Calculated properties

formula	space group	case	theory	remark	result
amorphous Ga-Zn oxide (Ga:Zn = 2:1)	-	Zn atom (bonded to 4 O; 3.94 Å from the defect) at interstitial H (charge -1; as a hydroxyl; nearest metals Zn at 2.3 Å, Ga at 2.4 Å, Ga at 2.5 Å, Zn at 2.6 Å and Ga at 3.3 Å)	LAK on r2SCAN geometries	such values missed their lab check; a learned potential made the glass; it may ionize in a larger cell; metals trap two of the electrons; the sign means little, as η is near 1	electric quadrupole interaction constant C_Q(⁶⁷Zn) 8.6 MHz
hydroxylated (101) face of α-cristobalite SiO2 with 4.9 OH nm⁻² present as single silanols	-	those unreacted O-H bonds that were held in place (6 per cell) around the step O-H* + Ir(MeCp)(chd) → O-Ir(chd)* + MeCpH (chd = 1,3-cyclohexadiene), 1.6 nm² per periodic cell	finite-field PBEsol	not checked against measurements; the product may have lower forms; each bond is taken as a local mode	integrated molar absorption coefficient summed over their IR stretching bands (after the step, field normal to the surface) 58 km/mol
isolated O adatom on Re(0001)	-	-	GGA-PBEsol	the same calculation in r2SCAN+rVV10 missed its lab check on barriers	E_d (hopping, easiest direction) 0.884 eV
a-In–Ga–Zn–O with cation ratio In:Ga:Zn = 3:2:1	-	Zn atom (with a share of the trapped electrons; neighbours O at 1.91, 1.97 and 2.06 Å; nearest metal Ga at 2.52 Å; 2.91 Å from the defect) at interstitial H (charge -1; as a hydroxyl; nearest metals Ga at 2.4 Å, In at 2.8 Å, Zn at 2.9 Å, Zn at 3.0 Å and Ga at 3.6 Å)	HSE06 on r2SCAN geometries	such values missed their lab check; a learned potential made the glass; it may ionize in a larger cell; metals trap two of the electrons, and in HSE06 such forms are almost never as stable as charge +1; includes a lasting rearrangement of the glass	electric quadrupole interaction constant C_Q(⁶⁷Zn) 32.0 MHz; EFG asymmetry parameter η 0.25
vacuum-separated HfO2 (-111) slab containing 8 cation layers and constructed from the monoclinic structure (space group P21/c)	-	each face losing 4 O per 44 Å² and gaining 2 F for every O lost	one-shot HSE06 on r2SCAN+rVV10 orbitals and geometries	not checked against measurements	Δ(E_vac − E_VBM) relative to the bare film (bulk VBM, mean of the two faces) 2.39 eV
wet-etch step in which HF in water breaks the Mo-O bond of the MoO3 cluster model MoO2(OH)-OMoO2OH	-	6 additional explicit water molecules, 1 M etchant, pathway in which the metal first binds the incoming group	ωB97M-V/SMD//B3LYP-D4	this method missed its lab check; the metal has fewer neighbors than in many solids, so may react far more easily than its film; the metal may hold too few waters; ωB97M-V's barriers on metals are below measured ones; forms with a further bridge, which can be much lower, were left out	gas-phase electronic contribution to the activation free energy at 25 °C 15.0 kJ/mol; implicit solvation contribution to the free energy barrier at 25 °C 41.0 kJ/mol; contribution of the zero-point energy change to the free energy of activation at 25 °C -6.2 kJ/mol; finite-temperature enthalpy correction to the Gibbs free energy barrier (without ZPVE) at 25 °C -3.1 kJ/mol; −TΔ‡S (25 °C) 4.4 kJ/mol
a free-standing (101) film of 8 cation layers cut from polar orthorhombic (Pca21) Hf0.5Zr0.5O2	-	polar axis c, Hf and Zr in alternate planes, with 1 HCl taken up on each face per 37 Å² cell	one-shot HSE06 on r2SCAN+rVV10 orbitals and geometries	not checked against measurements; includes the effect of the field from its faces' net charge; it may have no barrier to the lower form; only metastable	surface excess energy per unit area relative to the parent crystal and gaseous HCl at 0 K, averaged over both sides 0.664 J/m2; E_form from bulk monoclinic P21/c and free molecular HCl at 0 K 256.8 meV per cation
cubic AlAs	F-43m	recoiling Al atom, 9.95 eV transferred to an atom coordinated to 4 As, single event, 144 atoms per cell, 0 K, initial momentum along [0.34 0.92 -1], 49° off the direction to a bonded atom, Al lying 3.9 Å downrange at a lateral offset of 1.0 Å	HSE06 on r2SCAN geometries	not checked against measurements	trajectory maximum of E_pot − E_pot(perfect crystal) 8.59 eV
Si	Fd-3m	interstitial Au at the Frank partial of interstitial type, Burgers vector 1/3⟨111⟩, line along ⟨110⟩, fault plane (111), core structure: 5/7 ring, with every atom fourfold, one defect per 15.4 Å of line	r²SCAN	not checked against measurements	core-site defect level (+1/0) above bulk E_v 0.34 eV; charge transition level ε(+1/0) in the bulk, relative to the VBM 0.68 eV; charge transition level ε(0/-1) in the bulk, relative to the VBM 0.70 eV
RhCl(PF3)2* dissociation into RhCl(PF3)* and PF3* on Si-precovered Rh(211) (4.5 Si/nm²)	-	slab cell with a surface area of 1.78 nm²	optB88-vdW//rev-vdW-DF2	the same calculation in rev-vdW-DF2 missed its lab check on clean surfaces' barriers; no saddle, as the path falls straight to the products; further bonds break past the saddle	maximum energy along the proposed reaction path, relative to the gas-phase reactant -4.16 eV
zircon-type ZrSiO4	-	(F_O–La_Zr) defect complex, lowest-energy configuration for each charge state	HSEsol	the supercell may bias an open shell's anisotropy; not checked against measurements	rate of change of the formation energy with equibiaxial tensile strain in (001), charge +1, Fermi level at the top of the valence band -269 meV/%; strain derivative of the defect formation energy for uniaxial stress along [100] (tensile strain positive), charge state +1, E_F at the VBM, minimum over defect orientations -155 meV/%; maximum strain derivative of the defect formation energy over orientations, uniaxial tension along [100], charge state +1, Fermi level at the VBM -100 meV/%
bilayer of ZrSSe (S-Zr-Se from the bottom) midway between AbC AbC and AbC BcA stacking	-	site order: bottom to top, uppercase = anion	DFT-LDA	not checked against measurements	E_rel (reference: AbC AbC stacking) 36.75 meV per unit cell; vertical distance between the nearest atomic planes of adjacent layers 2.974 Å; electrostatic potential offset between vacuum plateaus (top minus bottom) -149.7 mV
gaseous SnCl2(NH2)2	-	name: diamidodichlorotin	binary-encounter-Bethe (BEB) theory on G0W0 levels//ωB97X-D3(BJ)	not checked against measurements	electron energy at the peak of the ionisation cross section 70 eV
theta-Al2O3	-	(Mg_Al–N_O) defect complex, charge +1, spin 1/2, on the O site with 3 Al at a mean 1.83 Å and the Al site with 6 O at a mean 1.93 Å, about C1 symmetry, nucleus: N with 1 O at 1.38 Å and 2 Al at 1.91 to 2.10 Å, part of the defect and with the most spin	DD-PBE0 on HSE06 geometries	-	¹⁴N isotropic hyperfine coupling constant 34.1 MHz; ¹⁴N anisotropic hyperfine constant b (A∥ = a + 2b) 38.6 MHz; ¹⁴N nuclear quadrupole coupling constant -6.96 MHz; spin-up minus spin-down electron count in the atom's Voronoi cell 0.734 electrons
a-GaZnO (Ga:Zn = 1:2)	-	O atom (bonded to 4 Zn; 3.11 Å from the defect) at an O vacancy (charge +2; the missing O was bonded to 2 Ga and 2 Zn; nearest metals Zn at 2.1 Å, Ga at 2.2 Å, Ga at 2.5 Å, Zn at 2.6 Å and Zn at 3.1 Å)	LAK on r2SCAN geometries	such values missed their lab check; a learned potential made the glass; includes a lasting rearrangement of the glass	electric quadrupole coupling constant C_Q of the O-17 nucleus 1.82 MHz
transfer of one chlorine atom from CoCl2* to the surface, leaving CoCl*, on Co/Si-terminated CoSi(100) with Si preadsorbed at an areal density of 13.7 nm⁻²	-	slab cell with a surface area of 1.17 nm²	optB88-vdW//rev-vdW-DF2	this method puts whole depositions too far uphill; it may split as it lands; the surface itself rearranges; the layer rearranges into a higher form than its reference, and a lower one may exist	ΔE_rxn (species adsorbed separately) -0.78 eV